α-cristobalite SiO2(101) with 4.9 single silanols per nm², band of the Si-H stretch of SiH3 bonded to O (2 modes per cell) at the reacting site after the step Hf-O-H* + SiH3(NiPr2) → Hf-O-SiH3* + HNiPr2 (earlier: HfCl4 binds at O-H and loses Cl as HCl, then H2O replaces the grafted group's Cl with OH, releasing HCl (three times)), 1.6 nm² cell by rev-vdW-DF2 (remark: not checked against measurements; the product may have lower forms) => per-cell infrared absorption intensity for light polarized normal to the surface 54 km/mol
Ge(100)-(2×1):H with one H bonded to each Ge of every dimer, band of the N-C stretch of CH2 bonded to C and N (mixed with the N-C stretch of CH3 bonded to N; skeletal bend at Hf bonded to Ge and three N; one mode per cell) at the reacting site after the step Ge-H* + Hf(NEtMe)4 → Ge-Hf(NEtMe)3* + HNEtMe, 1.3 nm² cell by r²SCAN+rVV10 (remark: not checked against measurements; this method's intensities are noisy on Si and Ge, and weak ones by twofold or more; the product may have lower forms) => per-cell infrared absorption intensity for light polarized normal to the surface 12 km/mol
NH₂/NH-terminated β-Si₃N₄(0001) (6.0 NH₂ nm⁻², 6.0 NH nm⁻²), band of the N-H stretch of hydrogen-bonded NH2 bonded to Si (one mode per cell) at the reacting site after the step N-H* + Hf(NEtMe)4 → N-Hf(NEtMe)3* + HNEtMe, 1.5 nm² cell by DFT-PBEsol (remark: not checked against measurements; the product may have lower forms; rough, from few k-points) => in-plane infrared intensity I_x + I_y per cell 76 km/mol
hydroxylated (0001) surface of α-Al₂O₃ at a bridging OH coverage of 15.3 nm⁻², band of the bend of OH bonded to two Al (the 2nd highest in wavenumber of 3 such; 2 modes per cell) at the reacting site before the step O-H* + O-HfCl3* → (O)2HfCl2* + HCl (earlier: HfCl4 binds at O-H and loses Cl as HCl), 1.4 nm² cell by r²SCAN+rVV10 (remark: not checked against measurements) => per-cell infrared absorption intensity for light polarized normal to the surface 68 km/mol
H/Si(110) (H-capped everywhere but the reacting site), band of the Si-H stretch of SiH bonded to Ge and two Si (one mode per cell) at the reacting site after the step Cl* + H* → HCl(g) (at two bonded surface atoms (Ge-Cl and Ge-H)), 1.3 nm² cell by DFT-PBEsol (remark: not checked against measurements; the product may have lower forms; rough, from few k-points) => in-plane infrared intensity I_x + I_y per cell 77 km/mol
Si0.5Ge0.5(100)-(2×1), with one H on each dimer atom, band of the rock of CH3 bonded to Si (mixed with the antisymmetric Si-C stretch of CH3 bonded to Si; the 2nd highest in wavenumber of 3 such; 2 modes per cell) at the reacting site after the step Si-H* + SiMe3(NMe2) → Si-SiMe3* + HNMe2, 1.2 nm² cell by DFT-PBEsol (remark: not checked against measurements; one random arrangement of the alloy; the product may have lower forms) => per-cell infrared absorption intensity for light polarized normal to the surface 0.8 km/mol
4H-SiC(0001) slab with one H adsorbed on every first-layer Si atom, band of the antisymmetric Mo-O stretch of O bonded to Mo (one mode per cell) at the reacting site after the step Si-H* + MoO2Cl2 → Si-MoO2Cl* + HCl, 1.0 nm² cell by DFT-PBEsol (remark: not checked against measurements; the product may have lower forms) => per-cell infrared absorption intensity for light polarized normal to the surface 0.0 km/mol
hydroxylated monoclinic HfO₂(1̄11) with terminal and bridging OH densities of 2.3 and 2.3 nm⁻² respectively, band of the O-H stretch of OH bonded to Hf (one mode per cell) at the reacting site before the step O-H* + WF6 → O-WF5* + HF, 1.3 nm² cell by r²SCAN+rVV10 (remark: not checked against measurements) => per-cell infrared absorption intensity for light polarized normal to the surface 13 km/mol
AlN(101̄0) fully covered with Al–NH₂ and N–H groups (one adsorbate per top-layer Al or N), band of the Al-N stretch of NH2 bonded to Al and Mo (mixed with the rock of NH2 bonded to Al and Mo; wag of NH2 bonded to Al; one mode per cell) at the reacting site after the step N-H* + MoO2Cl2 → N-MoO2Cl* + HCl, 0.9 nm² cell by r²SCAN+rVV10 (remark: not checked against measurements; the product may have lower forms) => per-cell infrared absorption intensity for light polarized normal to the surface 1.9 km/mol